Task: estimate the r2SCAN+rVV10 result for trigonal Mn₂PtTe₆ in P3̄1m.
Answer: sizes of spin moments (with spin-orbit coupling, Mn) 3.70 μB and net spin moment (with spin-orbit coupling) 6.50 μB per formula unit

Q: What does r2SCAN give for orthorhombic Y₃Si₂ in Immm?
A: The mean Bader charge (Y) is 1.30 e and the mean Bader charge (Si) is -1.95 e.

Task: estimate the r2SCAN result for orthorhombic Hf₂Zn₃Ga in Fmmm.
Answer: interband ε2 (3 eV) 12 and interband ε2 (5 eV) 13

Q: What does r2SCAN give for Mg2RhGa6 in P-3m1?
A: The unscreened plasma energy of free electrons is 5.31 eV, the least unscreened plasma energy over polarisations is 4.87 eV, the lowest plasmon is 14.62 eV, the plasmonic quality −ε1/ε2 at 633 nm is 0.29, the sunlight absorbed by an opaque piece is 32 % and the daylight through a 10 nm film is 16 %.